First-principles data

compound & space group & system & functional & remark & result \\
\hline
orthorhombic Rb2PdTe2 & No. 71 & - & r2SCAN+rVV10 & - & vibrational free energy (50 K) 16 meV/atom; vibrational free energy (100 K) 7 meV/atom; vibrational free energy (200 K) -26 meV/atom; vibrational free energy (298 K) -70 meV/atom; vibrational free energy (600 K) -250 meV/atom; vibrational free energy (1000 K) -550 meV/atom \\
monoclinic AsS2 & No. 5 & - & r2SCAN+rVV10 & - & theoretical least direct gap 2.17 eV \\
glauberite (sodium calcium sulfate) & - & n-type conduction & HSE06 + SOC & - & Seebeck coefficient at 600 K (doping 1e+18 per cm³) -502 μV/K; Seebeck coefficient at 600 K (doping 1e+19 per cm³) -306 μV/K; Seebeck coefficient at 600 K (doping 1e+20 per cm³) -130 μV/K \\
triclinic C10H26O6P2Sn & No. 2 & valence-band holes & HSE06 + SOC & The holes are so heavy that they may hop rather than move in bands, which the calculation assumes & Seebeck coefficient at 600 K (doping 1e+18 per cm³) 740 μV/K; Seebeck coefficient at 600 K (doping 1e+19 per cm³) 542 μV/K; Seebeck coefficient at 600 K (doping 1e+20 per cm³) 344 μV/K; Seebeck coefficient at 600 K (doping 1e+21 per cm³) 145 μV/K \\
monoclinic La4N2Te2S & No. 12 & at 300 K & r2SCAN+rVV10 & - & frequency below which heat is carried in 100 nm grains (50%) 66 cm-1; frequency below which heat is carried in 100 nm grains (90%) 326 cm-1 \\
alpha-cerium sesquisulfide & - & at 600 K & r²SCAN & - & frequency below which heat is carried in 100 nm grains (50%) 57 cm-1; frequency below which heat is carried in 100 nm grains (90%) 132 cm-1 \\
trigonal Sn2TeS6 & No. 162 & - & r2SCAN+rVV10 & without LO-TO splitting & highest zone-center phonon frequency 335 cm-1 \\
wurtzite magnesium telluride & No. 186 & - & r2SCAN+rVV10 & without LO-TO splitting & highest zone-center phonon frequency 268 cm-1 \\
orthorhombic CaScGaS4 & No. 74 & at 600 K & r²SCAN & - & lattice thermal conductivity (a) 3.5 W/(m K); lattice thermal conductivity (b) 3.9 W/(m K); lattice thermal conductivity (c) 3.9 W/(m K) \\
Sr3Al2P4 & C2/c & - & HSE06 + SOC & - & undoped conductivity over relaxation time (best conducting, 900 K) 3.9e-05 ×10¹⁸ per Ω m s; undoped conductivity over relaxation time (second, 900 K) 1.7e-05 ×10¹⁸ per Ω m s; undoped conductivity over relaxation time (third, 900 K) 1.1e-05 ×10¹⁸ per Ω m s \\
rhombohedral Sr4SnO6 & No. 167 & at 600 K & r²SCAN & - & lattice thermal conductivity (a) 1.7 W/(m K); lattice thermal conductivity (b) 1.7 W/(m K); lattice thermal conductivity (c) 2.5 W/(m K) \\
tetragonal Cu2HgSiS4 & No. 121 & n-type conduction & HSE06 + SOC & - & highest power factor over relaxation time (with a coefficient of at least 100 microvolt per K, 300 K) 1.9 ×10¹⁰ W/(m K² s); highest power factor over relaxation time (with a coefficient of at least 100 microvolt per K, 600 K) 5.5 ×10¹⁰ W/(m K² s); highest power factor over relaxation time (with a coefficient of at least 100 microvolt per K, 900 K) 29 ×10¹⁰ W/(m K² s) \\